PBEsol predicts that the BaRuY₃(001) surface [Pmma, no. 51] (19.9 Å film) has a work function of 2.79 eV.